{"compound": "unmodified rhodium (111)", "system": "ordered monolayer of the carboxylic acid C9H18O2 (R-COOH → RCOO* + ½ H2, R = octyl), 4.02 molecules/nm², 1 per cell", "method": "BEEF-vdW on rev-vdW-DF2 geometries", "remark": "this kind of calculation missed its lab check; such changes were mostly too negative", "work function difference (coated minus uncoated) [eV]": -1.22}
{"compound": "alpha-phase Al2O3 with a clean exposed (1-102) plane", "system": "ordered monolayer of the phosphonic acid C6H7O3P (R-PO(OH)2 → RPO3H* + H*, R = phenyl, H* on a surface anion), 2.74 molecules/nm², 2 per cell", "method": "r2SCAN+rVV10 on rev-vdW-DF2 geometries", "remark": "this kind of calculation missed its lab check; such changes were mostly too negative; protons moved, so the layer isn't quite the equation's product", "change in work function after coating, taken as the vacuum-level step with band bending neglected [eV]": -0.09}
{"compound": "unmodified copper (110)", "system": "ordered monolayer of the carboxylic acid C13H26O2 (R-COOH → RCOO* + ½ H2, R = dodecyl), 5.58 molecules/nm², 1 per cell", "method": "rev-vdW-DF2", "remark": "this kind of calculation missed its lab check; such changes were mostly too negative; a thicker slab binds a little more weakly", "work function difference (coated minus uncoated) [eV]": -0.12}
{"compound": "unmodified ruthenium (0001)", "system": "ordered monolayer of the carboxylic acid C7HF5O2 (R-COOH → RCOO* + ½ H2, R = pentafluorophenyl), 2.65 molecules/nm², 1 per cell", "method": "BEEF-vdW on rev-vdW-DF2 geometries", "remark": "this kind of calculation missed its lab check; such changes were mostly too negative", "work function difference (coated minus uncoated) [eV]": 0.08}
{"compound": "uncoated hexagonal La2O3 (0001)", "system": "ordered monolayer of the amine C10H6F17N (R-NH2 → RNH2*, R = 1H,1H,2H,2H-perfluorodecyl), 3.74 molecules/nm², 2 per cell", "method": "r2SCAN+rVV10 on rev-vdW-DF2 geometries", "remark": "this kind of calculation missed its lab check; such changes were mostly too negative", "change in work function after coating, taken as the vacuum-level step with band bending neglected [eV]": -0.33}
{"compound": "bare AlN(10-10)", "system": "ordered monolayer of the thiol C6H6S (R-SH → RS* + H*, R = phenyl, H* on a surface anion), 4.32 molecules per nm², 2 per cell", "method": "BEEF-vdW on rev-vdW-DF2 geometries", "remark": "this kind of calculation missed its lab check; such changes were mostly too negative", "change in work function after coating, taken as the vacuum-level step with band bending neglected [eV]": -0.13}
{"compound": "unmodified molybdenum (110)", "system": "ordered monolayer of C6H6O (R-OH → RO* + ½ H2, R = phenyl), 4.09 molecules/nm², 2 per cell", "method": "rev-vdW-DF2", "remark": "this kind of calculation missed its lab check; such changes were mostly too negative; a ring has leant over, and binds through its carbons", "work function difference (coated minus uncoated) [eV]": -1.15}
{"compound": "rutile GeO2, clean (110) surface", "system": "ordered monolayer of the sulfonic acid C12H26O3S (R-SO3H → RSO3* + H*, R = dodecyl, H* on a surface anion), 2.8 molecules/nm², 1 per cell", "method": "optB88-vdW on rev-vdW-DF2 geometries", "remark": "this kind of calculation missed its lab check; sensitive to the slab's thickness; such changes were mostly too negative", "change in work function after coating, taken as the vacuum-level step with band bending neglected [eV]": -2.13}
{"compound": "unmodified aluminum (111)", "system": "ordered monolayer of the thiol C6H6S (R-SH → RS* + ½ H2, R = phenyl), 3.63 molecules/nm², 1 per cell", "method": "rev-vdW-DF2", "remark": "this kind of calculation missed its lab check; such changes were mostly too negative; a thicker slab binds a little more weakly", "work function difference (coated minus uncoated) [eV]": -0.58}
{"compound": "bare Au(111)", "system": "ordered monolayer of the alkyne C12H5F17 (R-C≡CH → RCC* + ½ H2, R = 1H,1H,2H,2H-perfluorodecyl), 3.43 molecules per nm², 1 per cell", "method": "BEEF-vdW on rev-vdW-DF2 geometries", "remark": "this kind of calculation missed its lab check; such changes were mostly too negative; without the herringbone reconstruction", "work function difference (coated minus uncoated) [eV]": -0.22}
{"compound": "rutile TiO2, clean (110) surface", "system": "ordered monolayer of the sulfonic acid C8H18O3S (R-SO3H → RSO3* + H*, R = octyl, H* on a surface anion), 2.61 molecules/nm², 1 per cell", "method": "rev-vdW-DF2", "remark": "this kind of calculation missed its lab check; sensitive to the slab's thickness; such changes were mostly too negative", "change in work function after coating, taken as the vacuum-level step with band bending neglected [eV]": -1.09}
{"compound": "bare m-ZrO2(-111) surface", "system": "ordered monolayer of the phosphonic acid C11H26NO3P (R-PO(OH)2 → RPO3H* + H*, R = 11-aminoundecyl, H* on a surface anion), 2.25 molecules/nm², 1 per cell", "method": "optB88-vdW on rev-vdW-DF2 geometries", "remark": "this kind of calculation missed its lab check; such changes were mostly too negative; protons moved, so the layer isn't quite the equation's product", "change in work function after coating, taken as the vacuum-level step with band bending neglected [eV]": -1.47}
{"compound": "bare TiN(100) surface", "system": "ordered monolayer of the phosphonic acid C11H25O4P (R-PO(OH)2 → RPO3H* + ½ H2, R = 11-hydroxyundecyl), 3.74 molecules/nm², 1 per cell", "method": "BEEF-vdW on rev-vdW-DF2 geometries", "remark": "this kind of calculation missed its lab check; such changes were mostly too negative", "work function difference (coated minus uncoated) [eV]": 1.17}
{"compound": "bare wurtzite ZnO(10-10)", "system": "ordered monolayer of the thiol C6H5F9S (R-SH → RS* + H*, R = 1H,1H,2H,2H-perfluorohexyl, H* on a surface anion), 1.99 molecules/nm², 1 per cell", "method": "r2SCAN+rVV10 on rev-vdW-DF2 geometries", "remark": "this kind of calculation missed its lab check; such changes were mostly too negative", "change in work function after coating, taken as the vacuum-level step with band bending neglected [eV]": -0.07}
{"compound": "unmodified titanium (0001)", "system": "ordered monolayer of the amine C4H11N (R-NH2 → RNH2*, R = butyl), 4.49 molecules/nm², 1 per cell", "method": "r2SCAN+rVV10 on rev-vdW-DF2 geometries", "remark": "this kind of calculation missed its lab check; r2SCAN+rVV10's magnetism here may be an artefact; such changes were mostly too negative; without spin, though the layer may be magnetic", "work function difference (coated minus uncoated) [eV]": -2.91}
{"compound": "bare GaN(10-10)", "system": "ordered monolayer of the thiol C6HF5S (R-SH → RS* + H*, R = pentafluorophenyl, H* on a surface anion), 2.43 molecules per nm², 2 per cell", "method": "BEEF-vdW on rev-vdW-DF2 geometries", "remark": "this kind of calculation missed its lab check; such changes were mostly too negative", "change in work function after coating, taken as the vacuum-level step with band bending neglected [eV]": 0.50}